First-principles data

TPSS run on cubic ordered LiBr0.25Cl0.75 (Pm-3m) (remark: doubtful: it includes the strain energy of another functional's geometry) finished: energy of mixing from LiCl and LiBr in the Fm-3m structure = 12.59 meV/atom